Calculated properties

compound	symmetry	system	method	remark	result
gas-phase ion-pair formation e⁻ + BH(tBu)2 → BH(tBu)⁺ (rearranged) + tBu⁻ + e⁻	-	-	PBE0-D3(BJ)//ωB97X-D3(BJ)	not checked against measurements	reaction threshold energy from thermochemistry at 0 K 9.78 eV
gaseous TiCpH	-	name: (cyclopentadienyl)hydridotitanium	G0W0@ωB97X-D3(BJ)//ωB97X-D3(BJ)	not checked against measurements	binding energy of occupied level 7, counted from the highest, with levels of like energy grouped 13.7 eV; binding energy of occupied level 8, counted from the highest, with levels of like energy grouped 14.2 eV; binding energy of occupied level 9, counted from the highest, with levels of like energy grouped 18.0 eV; binding energy of occupied level 10, counted from the highest, with levels of like energy grouped 18.4 eV; binding energy of occupied level 11, counted from the highest, with levels of like energy grouped 22.9 eV; binding energy of occupied level 12, counted from the highest, with levels of like energy grouped 27.3 eV
defect complex of N_O and H near the interface of amorphous Al2O3 on amorphous In3GaZn2O8	-	2.4 Å from interface 1 on the amorphous In3GaZn2O8 side	hybrid DFT (HSE06)	one site in one model; the passivant doesn't stay bonded at the defect; this method missed its lab check	isotropic hyperfine coupling constant A_iso of the 14N nucleus with the most spin density, charge state +1 32.8 MHz
non-crystalline InGaZnO4	-	metal atom (of those within 4 Å) whose 1s level changes most at interstitial H (charge +1)	r2SCAN ΔSCF	not checked against measurements; a learned potential made the glass; some sites aren't minima in HSE06; some sites include a lasting rearrangement of the glass	dispersion (1 s.d.) of zinc 2p core-level shifts among the 27 such sites occupied by zinc 0.32 eV
beta-Ga2O3	C2/m	Be on Ga's site next to Ca on Ga's site, in its lowest form at each charge	DD-r2SCAN	not checked against measurements	ΔV_rel (q = -1, EF = EV) 5.0 Å^3; defect relaxation volume in charge state -1 at EF = E_CBM -2.2 Å^3
unsupported (211) nanosheet comprising 5 cationic layers of antipolar Pbca-ZrO2	-	ε∥ = -3% (biaxial), both faces clean, (hkl) in the 10.1 × 5.3 × 5.1 Å setting	r2SCAN+rVV10	not checked against measurements; the k-mesh can miss a band edge	electron affinity (EA) based on the bulk conduction band edge, averaged over the top and bottom surfaces 2.65 eV
amorphous Si3N4 surface with 4.3 F/nm² and 4.3 NH/nm²	-	etch step (*N)2(*NH)SiF + HF(g) + NH3(g) → (*N)(*NH)SiF2 + *NH + NH3(g) (HF breaking the Si-N back bond (to *N), with NH3 as the proton's relay), Si center, neighbors before reaction F (1.59 Å), N (1.69 Å), N (1.80 Å) and N (1.84 Å), scission of the 1.84 Å bond, 1.16 nm² cell	r2SCAN+rVV10	its edge-sharing tetrahedra may be unusually reactive; one patch of a glass that a learned potential made; one site of one small amorphous model; the surface is metastable, as it has a lower form	length of the newly formed Si–F bond in the product 1.59 Å; length of the newly formed N–H bond in the product 1.01 Å
the reaction cyclo[CCH2CH2CHCCH2CHCH]* + O* → cyclo[CCH2CHCHCCH2CHCH]* + OH* on Rh(100)	-	-	harmonic transition-state theory on rev-vdW-DF2	this method missed its lab check on barriers	log10 of the forward rate constant in s⁻¹ at 200 °C, per site at unit coverages 1.9; log10 of the forward rate constant in s⁻¹ at 300 °C, per site at unit coverages 3.7; log10 of the forward rate constant in s⁻¹ at 400 °C, per site at unit coverages 5.1; log₁₀(k_−1/s⁻¹), reverse step, per site with θ = 1 for each reacting adsorbate, T = 300 °C 1.9
Si28B6P4O75 model of BPSG with three B and two P for every 14 Si	-	reaction P-O + CH3OH → P-OCH3 + H-O of one molecule with one P-O bond, one typical site, d(P–O) = 1.59 Å, ∠P–O–Si = 129°, attacked P coordination 4 O, leaving O coordination 1 P + 1 Si	PBE0-D3(BJ) on r2SCAN+rVV10 geometries	the glass is a bond-switching model; the highest of 3 saddles; the H passes by way of another atom; a higher saddle may lie on the way	calculated Eg(Γ) at the transition state 7.43 eV
CuAu-I ordered InGaAs2	P-4m2, No. 115	tellurium at the arsenic position next to beryllium at the gallium position (Te_As–Be_Ga), In and Ga in alternate (001) planes (the real alloy is mostly random), charge 0, atom: Be with 3 As at 2.27 to 2.29 Å and 1 Te at 2.56 Å, part of the defect	HSE06 ΔSCF on r2SCAN geometries	such values missed their lab check, which had only other elements; one k-point can split like atoms by about 0.3 eV	Be 1s binding energy minus that of beryllium substituting for gallium in charge state -1 0.44 eV
dangling bond on a silicon atom with two Si and one O nearest neighbors, in the vicinity of the Al2O3/Si(001) interface	-	0.6 Å into the Si from interface 2, the lower (001) face of Si against Al2O3, total charge 0, reaction: Si• + NH3 → Si-NH2 + H	LC-ωPBE	one path at one site in one model; the bonds that change differ from those named; the released atom ends up bonded, not free; not checked against measurements	ETS relative to neutral DB + NH3(g) 1.09 eV; final-state energy relative to the isolated neutral dangling bond and gas-phase NH3 -0.12 eV
1T-TiS2 monolayer, free-standing, with adjacent upper-face and lower-face S vacancies at minimum separation and one Zr atom	-	-	HSE06+rVV10 on r2SCAN+rVV10 geometries	not checked against measurements; the empty opening is metastable; at its deepest site the atom has taken the place of one Ti, which it pushed off; a lower state that displaces an atom of the sheet isn't counted	through-sheet diffusion barrier from the deepest site 1.24 eV
Be+Hf co-substituted rocksalt AlN (cation-site fractions: 8.33% Be, 8.33% Hf)	-	0 GPa, Al40Be4Hf4N48 quasirandom supercell, single configuration	r2SCAN+rVV10	this method missed its lab check	ΔE relative to wurtzite 264.1 meV per formula unit
glassy GeSe	-	reaction Ge-Se + NH3 → Ge-NH2 + H-Se of one molecule with one Ge-Se bond, single representative bond, d(Ge–Se) = 2.4 Å, ∠Ge–Se–Ge = 96°, attacked Ge bonded to 2 Se + 2 Ge, leaving Se to 2 Ge	r2SCAN on r2SCAN+rVV10 geometries	barely checked against measurements; a learned potential made the glass; probably about 0.2 eV too low, to judge by coupled cluster on molecules; the highest of 2 saddles; the attacked bond doesn't fully break	energy of the transition state with respect to the separated reactants (free molecule and glass) 1.97 eV
regular Si-N bond close to the interface between nitrided SiO2 and polar-face 4H-SiC	-	0.3 Å into the amorphous SiO2 from interface 1, the Si face, (0001), of 4H-SiC against nitrided SiO2, total charge 0, reaction: among the atoms of Si-N + HCl, a step that breaks Si-C and Cl-H and forms Si-Cl, Si-C and N-H	HISS	one path at one site in one model; the reactants have a lower arrangement; not checked against measurements	relative energy of the initial state (zero: separated neutral site and HCl gas molecule) 1.89 eV
the first transition state in the aqueous cleavage of the In-N bond of In(OH)2(H2O)-NHIn(OH)2(H2O) (a cluster model of InN) by F⁻	-	3 further explicit waters, etchant at 1 mol/L, a path on which the metal first binds the new group; at this point: In-F forms	ωB97M-V/SMD//B3LYP-D4	-	Wiberg bond index of the forming In–F bond 0.10
amorphous InGaO_x (In/Ga = 3/1)	-	O atom (bonded to 2 In and 1 Ga; 2.85 Å from the defect) at an O vacancy (charge 0; the missing O was bonded to 2 In and 1 Ga; nearest metals In at 1.9 Å, In at 2.1 Å, Ga at 2.1 Å, In at 3.4 Å and In at 3.5 Å)	DFT (r2SCAN)	not checked against measurements; a learned potential made the glass; it may ionize in a larger cell; with the core hole its sign may differ	initial-state chemical shift of the O 1s binding energy from its mean in the defect-free film -0.10 eV; initial-state ΔBE(O 1s) vs. the same atom without the defect 0.09 eV
amorphous In-Ga oxide (In:Ga = 2:1)	-	O atom (bonded to 2 In and 1 Ga; 2.53 Å from the defect) at an O vacancy with one H 2.6 Å away (charge -1; as H on metal; the missing O was bonded to 3 In and 1 Ga; the metals nearest to the vacant site are In at 1.7 Å, Ga at 2.2 Å, In at 2.2 Å, Ga at 2.5 Å and Ga at 3.5 Å)	LAK on r2SCAN geometries	such values missed their lab check; a learned potential made the glass; metals trap two of the electrons, and in HSE06 such forms are almost never as stable as charge +1	¹⁷O quadrupolar coupling constant C_Q 5.22 MHz
CH3CH(CH3)OH* → CH3CH(CH2)OH* + H* on Ir(111) precovered with 1.9 hfac nm⁻²	-	1.61 nm² cell, hfac: hexafluoroacetylacetonate	optB88-vdW//rev-vdW-DF2	the same calculation in rev-vdW-DF2 missed its lab check on clean surfaces' barriers; any barrier to entering the layer is left out	Ea,app (from the gas-phase reactant) -0.39 eV
β-ZrF4(-111) surface	-	ligand transfer F* + Hhfac → hfac* + HF, which hands hfac to a top Zr atom (originally bonded to 6 F), 1.80 nm² surface cell	rev-vdW-DF2//r2SCAN+rVV10	r2SCAN+rVV10 missed its lab check on barriers; the barrier may be largely the molecule's release from another site	Ea from the adsorbed state 0.89 eV; transition-state energy relative to the separated reactants 0.13 eV; reverse barrier from the adsorbed products 0.10 eV; overall activation energy with desorption included, taken as the largest climb from any state to a later one 0.89 eV
amorphous GaZnO_x (Ga/Zn = 2/1)	-	Zn atom (neighbours O at 1.96, 2.00 and 2.14 Å; H at 1.63 Å; nearest metal Ga at 2.86 Å; 1.63 Å from the defect) at an O vacancy holding one H (charge +1; as H on metal; the missing O was bonded to 2 Ga and 2 Zn; nearest metals Zn at 1.9 Å, Ga at 1.9 Å, Zn at 2.4 Å, Ga at 2.4 Å and Zn at 3.4 Å)	r2SCAN ΔSCF	not checked against measurements; a learned potential made the glass; without the cell's charged background, about 0.2 eV higher per unit of positive charge	Zn 2p core-level binding energy shift relative to the Zn average in the defect-free film 0.52 eV
4H-SiC	-	oxygen interstitial next to a silicon monovacancy (O_i–V_Si), h configuration on the Si sublattice, M(q = +1) = 1 μ_B, M(q = 0) = 0 μ_B	DD-r2SCAN	the same atoms are lower as another defect; the spin is unsure; may be a broken-symmetry spin state; such values missed their lab check	Franck–Condon relaxation energy in charge state +1 after a vertical transition from charge state 0 0.45 eV; Huang–Rhys factor for lattice relaxation after the charge-state change 0 → +1, evaluated in charge state +1 8.8; effective mode energy in charge state +1, one-dimensional +1/0 configuration coordinate 46 meV; Franck–Condon relaxation energy in charge state 0 after a vertical transition from charge state +1 1.18 eV; Huang–Rhys factor for lattice relaxation after the charge-state change +1 → 0, evaluated in charge state 0 26; effective mode energy in charge state 0, one-dimensional +1/0 configuration coordinate 43 meV
SiO2(101) (α-cristobalite, 4.9 single silanols/nm²)	-	band of the bend of OH bonded to Si (mixed with the Si-O stretch of OH bonded to Si; motion of the slab's own bonds; the higher in wavenumber of 2 such; 2 modes per cell) at the reacting site after the step O-SiMe3* + AlCl3 → O-AlCl2* + SiMe3Cl (earlier: SiMe3(NMe2) binds at O-H and loses NMe2 as HNMe2), cell area 1.6 nm²	r2SCAN+rVV10	the product may have lower forms	participation of the named motion in the band 54 %
ZrO2:Be (Pca2₁, 3.12% cation-site substitution, 1.56% of O sites vacant for charge balance)	-	Zr31BeO63 SQS supercell, one configuration, matched to the polar phase's (111) plane at -2% biaxial strain, own lowest-energy orientation	r2SCAN+rVV10	-	cell volume normalized per cation site 33.09 Å^3; average in-plane stress (positive = tensile, negative = compressive) -8.0 GPa
HF/HCl-driven aqueous cleavage of the Si-O bond in the SiO_xN_y model cluster Si(NH2)2(OH)-OSiH3	-	3 extra explicit H2O, [preassociated etchant] = 1 M, associative alternative to the lowest-energy path found	LC-ωPBE-D3(BJ)/SMD//B3LYP-D4	this method missed its lab check	maximum Gibbs energy rise from the reactants or any minimum to a later transition state at 25 °C 43.4 kJ mol⁻¹
Ni3Al	Pm-3m, No. 221	helium hopping between interstitial positions	RPBE on rescaled r2SCAN geometries	not checked against measurements; run without spin, though r2SCAN would give the crystal moments	Em (3D diffusion, without ZPE) 0.54 eV; energy barrier to diffusion in 3D with zero-point vibrational energy from r2SCAN 0.55 eV
diffusion of the Si vacancy along the coincidence interface of tetragonal MoSi2(110) with TiN(001)	-	matched at 6:12 surface cells, rotated by 1.7°, TiN strained by 2.7% and -3.8%	DFT-PBEsol	the same calculation in r2SCAN missed its lab check; an idealized interface	segregation energy relative to the same defect in bulk MoSi2 (negative = favourable) -1.52 eV
reactant complex of the gas-phase reaction MoOCl4 + Si(OH)3(Si(OH)3) → MoO(Si(OH)3)Cl3 + SiCl(OH)3	-	singlet; second reactant: a molecular model of an oxygen vacancy, which is an Si-Si bond; surface modeled: silica	ωB97M-V//ωB97X-D3(BJ)	not checked against measurements	enthalpy change from the free reactants at 298 K -74.6 kJ mol⁻¹
an N vacancy near the interface of SiO2 on the polar faces of Al0.25Ga0.75N	-	5.9 Å into the Al0.25Ga0.75N from interface 2, the N face, (000-1), of Al0.25Ga0.75N against SiO2, at a site bonded to 2 Al + 2 Ga	HISS	one site in one model; not converged with the cell's size; an unsure charge correction; the same calculation in HSE06 missed its lab check	ε(+3/+1) − E_VBM, Al0.25Ga0.75N 1.50 eV
gaseous Ca(allyl)2	-	name: bis(allyl)calcium	binary-encounter-Bethe (BEB) theory on G0W0 levels//ωB97X-D3(BJ)	this method missed its lab check	peak electron-impact total ionization cross section (TICS) 20.6 Å²
HfZrO4	Pc, No. 7	silicon at the hafnium position next to nitrogen at the oxygen position (Si_Hf–N_O), polar orthorhombic phase, alternating Hf/Zr (001) layers, charge state +2, S = 1/2, O site coordinated by 2 Hf and 2 Zr (average distance 2.19 Å), approximately C1 symmetry	PBEsol on HSE06 geometries	-	total hafnium spin population 0.01 electrons; total nitrogen spin population 0.62 electrons; total oxygen spin population 0.37 electrons; total silicon spin population 0.00 electrons; total zirconium spin population 0.00 electrons
zero-bias MIM junction of FE Hf0.5Zr0.5O2(111) (Pca2_1) with Ru(0001) on both sides	-	6 cation planes thick, ordered alloy, hcp Ru strained to fit the film, abrupt single-domain model, polarization counted from cubic fluorite, with V in place of all the outermost cations and 1/2 O added for each outermost cation at its top interface	PBEsol on r2SCAN+rVV10 geometries	not checked against measurements	Eup − E_down per unit area -0.47 J/m^2